CuO2Rb (space group Cmcm), (110) facet, Rb-terminated, with 2 O beneath by DFT (r2SCAN) → filled surface states above valence top 0.12 eV, tensile surface stress averaged over directions 0.1 N/m
B2BaSe4 (space group Cc), substitutional N on the Se site (NSe), position 4a, x/a = 0.31, y/b = 0.05, z/c = 0.79 by hybrid DFT (HSE06) (remark: further charges may be stable) → transition level above valence band (+1/0) 0.23 eV, transition level below conduction band (+1/0) 2.69 eV, transition level above valence band (0/-1) 0.78 eV, transition level below conduction band (0/-1) 2.15 eV
Cd2GeP4 (space group Pnma), substitutional Se on the P site (SeP), on the 4c site with fractional coordinates (0.1, 0.25, 0.96) by hybrid DFT (HSE06) → transition level above valence band (+1/0) 1.24 eV, transition level below conduction band (+1/0) 0.02 eV
Ta3N5 (space group Cmcm), interstitial N by DD-RSH-CAM → zero phonon line (hole capture at charge 0) 1.28 eV, relaxation energy (hole capture at charge 0) 1.14 eV, mean phonon energy (hole capture at charge 0) 66 meV, lower bound on the Huang Rhys factor (hole capture at charge 0) 17.2, classical barrier to nonradiative capture (hole capture at charge 0) 0.00 eV
Bi2Ge2Se5 (space group P-3m1), Se-site vacancy (VSe), 2d site at (1/3, 2/3, 0.41) by DD-RSH-CAM (remark: further charges may be stable; By its imaginary polar vibration the perfect crystal would distort at 0 K, and these numbers are for the undistorted form) → transition level above valence band (+2/+1) 0.61 eV, transition level below conduction band (+2/+1) 0.01 eV
GePd4 (space group Cmmm), (001) facet, terminated by half a layer of Pd, with Pd2Ge beneath by DFT (r2SCAN) → tensile surface stress averaged over directions 1.1 N/m
GaSe (space group C2/m), substitutional N on the Se site (NSe), 4i site at (0.34, 0, 0.32) by hybrid DFT (HSE06) → transition level above valence band (0/-1) 0.62 eV, transition level below conduction band (0/-1) 1.54 eV
ordered Cd0.5Zn0.5Te (space group P-4m2), electron self-trapping by r2SCAN+rVV10 (remark: no self-trapped carrier was found) → trapping energy 0.00 eV